* tetragonal V<sub>3</sub>S (space group P4<sub>2</sub>/nbc): r²SCAN dω/dP of the highest-frequency phonon 3.6 cm-1/GPa, Grüneisen parameter of the highest-frequency mode 1.68, minimum of −∂ln ω<sub>i</sub>/∂ln V over modes with ω<sub>i</sub> ≥ 50 cm-1 1.0, bulk modulus (K) 214 GPa
* rhombohedral DyZnPO (space group R-3m), at 300 K: r²SCAN frequency ω at which the normalized cumulative κ<sub>L</sub> of 100 nm grains reaches 50% 79 cm-1, frequency ω at which the normalized cumulative κ<sub>L</sub> of 100 nm grains reaches 90% 141 cm-1
* tetragonal La<sub>2</sub>InGe<sub>2</sub> (space group P4/mbm): r²SCAN Drude plasma frequency in the a direction 2.7 eV, ω<sub>p</sub> (E ∥ c) 4.0 eV
* PbCdOCl2 (space group P21/c), holes: r²SCAN with spin–orbit coupling peak τ-scaled power factor σS²/τ at room temperature 7.5 ×10¹⁰ W/(m K² s), peak τ-scaled power factor σS²/τ at 600 K 11 ×10¹⁰ W/(m K² s), peak τ-scaled power factor σS²/τ at 900 K 12 ×10¹⁰ W/(m K² s)
* TmPt2Sn (space group P63/mmc): r²SCAN plasma energy ħω_p 4.9 eV, Fermi-surface rms of the electron group velocity 0.66 ×10⁶ m/s, Fermi-level density of states g(E<sub>F</sub>) summed over spin 0.41 per eV per atom, electron–phonon coupling constant λ 0.32, electron–phonon transport coupling constant λ<sub>tr</sub> 0.33, phonon energy at 50% of the integrated transport EPC strength λ<sub>tr</sub> 11 meV
* orthorhombic BaSrZnP₂ (space group Cmc2₁), conduction electrons: HSE06 with spin–orbit coupling peak τ-scaled power factor σS²/τ at room temperature 3.9 ×10¹⁰ W/(m K² s), peak τ-scaled power factor σS²/τ at 600 K 11 ×10¹⁰ W/(m K² s), peak τ-scaled power factor σS²/τ at 900 K 21 ×10¹⁰ W/(m K² s)
* hexagonal KSrBe<sub>2</sub>(BO<sub>3</sub>)<sub>2</sub>F (space group P6<sub>3</sub>/m): r²SCAN F<sub>vib</sub> including zero-point energy at 50 K 97 meV per atom, F<sub>vib</sub> including zero-point energy at 100 K 96 meV per atom, F<sub>vib</sub> including zero-point energy at 200 K 88 meV per atom, F<sub>vib</sub> including zero-point energy at 298 K 74 meV per atom, F<sub>vib</sub> including zero-point energy at 600 K 0.0 meV per atom, F<sub>vib</sub> including zero-point energy at 1000 K -147 meV per atom
* monoclinic niobium diarsenide (space group C2/m), positive charge carriers (holes): r²SCAN with spin–orbit coupling (remark: The undoped crystal's own electrons and holes change the coefficient by 10 μV/K or more up to 10²⁰ per cm³ at 300 K, up to 10²¹ at 600 K and up to 10²¹ at 900 K, and the second set's often at heavier doping and lower temperature too. Those values, of which some even have their sign reversed, hang on the overlap, and on giving electrons and holes the same relaxation time. r2SCAN can close a real gap. HSE06 gives these bands no gap) absolute Seebeck coefficient S(T = 900 K) at doping level N = 1e+18 cm⁻³ -20 uV/K, absolute Seebeck coefficient S(T = 900 K) at doping level N = 1e+19 cm⁻³ -18 uV/K, absolute Seebeck coefficient S(T = 900 K) at doping level N = 1e+20 cm⁻³ -3 uV/K, absolute Seebeck coefficient S(T = 900 K) at doping level N = 1e+21 cm⁻³ 71 uV/K